Task: estimate the GGA-PBE result for Ge2SbAuTe5 (space group P3m1) (+2% biaxial strain in the (0001) plane, other dimensions held).
Answer: DOS near E<sub>F</sub> (about ±0.2 eV) 0.696 states/eV per atom, total energy per atom referenced to zero strain 7.030 meV per atom and average of the two in-plane principal stresses (tension taken as positive) 1.915 GPa

Q: What does DFT-LDA give for NbTiSe3Te (space group P3m1) (+1.5% biaxial strain in the (0001) plane, other dimensions held)?
A: The DOS near E<sub>F</sub> (about ±0.2 eV) is 0.964 states/eV per atom.

Task: estimate the DFT-LDA result for WPF (space group P-6m2, No. 187) (P = 3 GPa).
Answer: DOS near E<sub>F</sub> (about ±0.2 eV) 0.857 states/eV per atom

Task: estimate the GGA-PBE result for NbWSe<sub>2</sub>Te<sub>2</sub> (space group P-6m2, No. 187).
Answer: DOS near E<sub>F</sub> (about ±0.2 eV) 0.564 states/eV per atom

Task: estimate the GGA-PBE result for Sc3V3Tl2C2 (space group P-4m2).
Answer: DOS near E<sub>F</sub> (about ±0.2 eV) 0.557 states/eV per atom, degree of spin polarisation around E<sub>F</sub> -6.58 % and maximum site-projected spin moment 1.073 μB

Task: estimate the SCAN result for Ba<sub>2</sub>BiTaO<sub>6</sub> (space group P4/mmm, No. 123).
Answer: DOS near E<sub>F</sub> (about ±0.2 eV) 0.086 states/eV per atom

Task: estimate the r²SCAN result for Ti<sub>2</sub>CuAl<sub>3</sub> (space group Cm, No. 8).
Answer: DOS near E<sub>F</sub> (about ±0.2 eV) 0.678 states/eV per atom

Task: estimate the r2SCAN+rVV10 result for MnAl (space group Pm-3m) (remark: doubtful).
Answer: DOS near E<sub>F</sub> (about ±0.2 eV) 0.516 states/eV per atom, mean Fermi velocity ⟨v<sub>F</sub>⟩ 5.412 10⁵ m/s and degree of spin polarisation around E<sub>F</sub> -38.63 %

Q: What does GGA-PBE give for vanadium monoselenide (VSe) (space group P6<sub>3</sub>/mmc, No. 194) (remark: not the ground state)?
A: The DOS near E<sub>F</sub> (about ±0.2 eV) is 0.738 states/eV per atom, the degree of spin polarisation around E<sub>F</sub> is 51.70 %, the maximum site-projected spin moment is 1.993 μB, the unscreened plasma energy averaged over polarisation directions is 3.267 eV, the Drude ħω_p (c-axis component) is 4.805 eV and the directionally averaged resistivity–mean free path product is 17.24 10⁻¹⁶ Ω m².

Q: What does r2SCAN+rVV10 give for marcasite-type nickel diarsenide (under biaxial strain of +0.8% in the (001) plane)?
A: The DOS near E<sub>F</sub> (about ±0.2 eV) is 0.365 states/eV per atom.

Task: estimate the GGA-PBE result for InGaNAs (space group P3m1, No. 156).
Answer: DOS near E<sub>F</sub> (about ±0.2 eV) 0.330 states/eV per atom and mean Fermi velocity ⟨v<sub>F</sub>⟩ 4.484 10⁵ m/s

Task: estimate the GGA-PBE result for TiCoSi (space group P-62m, No. 189) (under biaxial strain of -3% in the (0001) plane).
Answer: DOS near E<sub>F</sub> (about ±0.2 eV) 0.592 states/eV per atom

Task: estimate the GGA-PBE result for GaZn<sub>2</sub> (space group I4/mmm, No. 139) (remark: doubtful: the k-mesh, or the interpolation on it, may be too coarse).
Answer: DOS near E<sub>F</sub> (about ±0.2 eV) 0.263 states/eV per atom

Task: estimate the GGA-PBE result for HfWTe8 (space group P422).
Answer: DOS near E<sub>F</sub> (about ±0.2 eV) 0.305 states/eV per atom

Task: estimate the DFT-LDA result for TiTaCoAl3 (space group Amm2).
Answer: DOS near E<sub>F</sub> (about ±0.2 eV) 0.427 states/eV per atom

Task: estimate the revPBE result for AuSn<sub>2</sub> (space group I4/mmm, No. 139) (-3.6% biaxial (001) strain at constant perpendicular cell length).
Answer: DOS near E<sub>F</sub> (about ±0.2 eV) 0.323 states/eV per atom and mean Fermi velocity ⟨v<sub>F</sub>⟩ 10.52 10⁵ m/s

Q: What does GGA-PBE give for PdAu (space group R-3m) (+2.4% biaxial strain in the (10-10) plane)?
A: The DOS near E<sub>F</sub> (about ±0.2 eV) is 0.679 states/eV per atom, the mean Fermi velocity ⟨v<sub>F</sub>⟩ is 4.957 10⁵ m/s, the total energy per atom referenced to zero strain is 10.14 meV per atom and the average of the two in-plane principal stresses (tension taken as positive) is 4.189 GPa.

Task: estimate the DFT-LDA result for CSi<sub>7</sub> (space group P-43m, No. 215).
Answer: DOS near E<sub>F</sub> (about ±0.2 eV) 0.059 states/eV per atom, Hill-averaged shear modulus G<sub>H</sub> 77.53 GPa, E<sub>Hill</sub> 189.7 GPa, elastic modulus C<sub>11</sub> 193.1 GPa, elastic modulus C<sub>12</sub> 75.11 GPa and elastic modulus C<sub>44</sub> 93.09 GPa

Task: estimate the vdW-DF2 result for a sheet of NbSe2.
Answer: DOS near E<sub>F</sub> (about ±0.2 eV) 1.128 states/eV per atom

Task: estimate the GGA-PBEsol result for TiVSi<sub>4</sub> (space group F222, No. 22) (P = 1.5 GPa).
Answer: DOS near E<sub>F</sub> (about ±0.2 eV) 0.323 states/eV per atom

Q: What does GGA-PBEsol give for MgLa (space group Pm-3m) (on the lattice of MgY)?
A: The DOS near E<sub>F</sub> (about ±0.2 eV) is 0.866 states/eV per atom and the mean Fermi velocity ⟨v<sub>F</sub>⟩ is 4.453 10⁵ m/s.

Q: What does GGA-PBEsol give for Ti<sub>2</sub>Ni (space group I4/mcm, No. 140)?
A: The DOS near E<sub>F</sub> (about ±0.2 eV) is 1.505 states/eV per atom.

Task: estimate the LAK result for FeCoPt (space group Imm2, No. 44).
Answer: DOS near E<sub>F</sub> (about ±0.2 eV) 0.678 states/eV per atom, mean Fermi velocity ⟨v<sub>F</sub>⟩ 3.807 10⁵ m/s, degree of spin polarisation around E<sub>F</sub> -64.50 % and maximum site-projected spin moment 3.126 μB

Q: What does PW91 give for NiFe (space group C2/m, No. 12)?
A: The DOS near E<sub>F</sub> (about ±0.2 eV) is 0.956 states/eV per atom, the mean Fermi velocity ⟨v<sub>F</sub>⟩ is 2.645 10⁵ m/s, the degree of spin polarisation around E<sub>F</sub> is -63.85 % and the maximum site-projected spin moment is 2.559 μB.
Measurements on Fe0.5Ni0.5 (alloy, Fm-3m) find an ordered moment of 2.6 μB (for Fe, neutron diffraction and magnetometry).

Q: What does DFT-LDA give for hcp rhenium (space group P6<sub>3</sub>/mmc, No. 194)?
A: The DOS near E<sub>F</sub> (about ±0.2 eV) is 0.809 states/eV per atom.

Q: What does WC give for AgCuCoSn (space group F-43m, No. 216) (P = 2.5 GPa)?
A: The DOS near E<sub>F</sub> (about ±0.2 eV) is 0.692 states/eV per atom, the mean Fermi velocity ⟨v<sub>F</sub>⟩ is 4.667 10⁵ m/s and the degree of spin polarisation around E<sub>F</sub> is -24.04 %.

Q: What does GGA-PBEsol give for Ag<sub>3</sub>Zn<sub>3</sub>CdSn (space group Pmm2, No. 25) (under biaxial strain of +1.6% in the (100) plane) (remark: doubtful: the k-mesh, or the interpolation on it, may be too coarse)?
A: The DOS near E<sub>F</sub> (about ±0.2 eV) is 0.285 states/eV per atom.

Task: estimate the PBE+D3(BJ) result for AgAlNF (space group P3m1, No. 156).
Answer: DOS near E<sub>F</sub> (about ±0.2 eV) 0.469 states/eV per atom and mean Fermi velocity ⟨v<sub>F</sub>⟩ 3.199 10⁵ m/s

Task: estimate the GGA-PBE result for PbGeAs<sub>2</sub> (space group P3m1, No. 156).
Answer: DOS near E<sub>F</sub> (about ±0.2 eV) 0.146 states/eV per atom

Q: What does PBE+SOC give for ordered TiSi<sub>0.5</sub>Ge<sub>0.5</sub> (space group C2/m, No. 12) (under biaxial strain of -1.2% in the (001) plane)?
A: The DOS near E<sub>F</sub> (about ±0.2 eV) is 0.528 states/eV per atom.

Task: estimate the LDA (VWN) result for Ni2In-type FeNiGe (under biaxial strain of +2.4% in the (11-20) plane).
Answer: DOS near E<sub>F</sub> (about ±0.2 eV) 1.078 states/eV per atom, degree of spin polarisation around E<sub>F</sub> -53.22 % and maximum site-projected spin moment 2.249 μB

Task: estimate the GGA-PBEsol result for FePtNi (space group P3m1, No. 156) (+2% biaxial (0001) strain at constant perpendicular cell length).
Answer: DOS near E<sub>F</sub> (about ±0.2 eV) 0.909 states/eV per atom, mean Fermi velocity ⟨v<sub>F</sub>⟩ 3.868 10⁵ m/s, degree of spin polarisation around E<sub>F</sub> -58.98 %, maximum site-projected spin moment 2.867 μB, total energy per atom referenced to zero strain 15.42 meV per atom and average of the two in-plane principal stresses (tension taken as positive) 10.09 GPa